{"formula": "monoclinic BiBaO3", "sg": "C2/m, #12", "xc": "r2SCAN", "bulk modulus [GPa]": 67}
{"formula": "monoclinic La3B2N5", "sg": "P21/c, #14", "xc": "r2SCAN", "bulk modulus [GPa]": 131}